Simulation summary

| crystal | symmetry | functional | remark | bulk over shear modulus | longitudinal sound speed [km/s] | transverse sound speed [km/s] | mean sound speed [km/s] | Debye temperature [K] | minimum lattice thermal conductivity [W/(m K)] |
|---|---|---|---|---|---|---|---|---|---|
| TaIrZn | P-62m, no. 189 | DFT-r2SCAN | metallic, and in good metals electrons carry most of the heat | 2.90 | 4.62 | 2.25 | 2.52 | 303 | 0.83 |
| MnFeCoAl | F-43m, no. 216 | DFT-r2SCAN | metallic, and in good metals electrons carry most of the heat | 1.16 | 6.35 | 4.03 | 4.43 | 577 | 1.5 |
| URuS3 | Pnma | DFT-r2SCAN | - | 2.06 | 4.88 | 2.65 | 2.96 | 334 | 0.82 |
| CrNb2Se4 | C2/m, no. 12 | DFT-r2SCAN | metallic, and in good metals electrons carry most of the heat | 1.65 | 4.69 | 2.71 | 3.01 | 331 | 0.77 |
| Zr6Bi2Sb | P-62m, no. 189 | DFT-r2SCAN | metallic, and in good metals electrons carry most of the heat | 3.00 | 4.28 | 2.06 | 2.31 | 240 | 0.57 |
| Ni2MnFe3(PO4)6 | R3 | r2SCAN+U | metallic, and in good metals electrons carry most of the heat | 2.35 | 7.67 | 3.99 | 4.47 | 585 | 1.7 |
| Mg14ZnNiO16 | Pmmm, no. 47 | r2SCAN+U | - | 1.32 | 9.24 | 5.67 | 6.26 | 885 | 2.6 |
| La3AuSiS7 | P63 | DFT-r2SCAN | - | 1.96 | 4.68 | 2.58 | 2.87 | 300 | 0.67 |
| CrSi4O10 | P-1 | r2SCAN+U | - | 1.44 | 5.78 | 3.47 | 3.84 | 460 | 1.1 |
| La2NiAu3Al4 | P-4m2 | DFT-r2SCAN | metallic, and in good metals electrons carry most of the heat | 3.19 | 4.14 | 1.95 | 2.19 | 240 | 0.60 |
| Ba2ScPt7As3 | I-4m2 | DFT-r2SCAN | metallic, and in good metals electrons carry most of the heat | 3.09 | 3.78 | 1.80 | 2.02 | 222 | 0.56 |
| Ca5Au2Sn | I4/mcm, no. 140 | DFT-r2SCAN | metallic, and in good metals electrons carry most of the heat | 2.04 | 3.57 | 1.94 | 2.17 | 210 | 0.44 |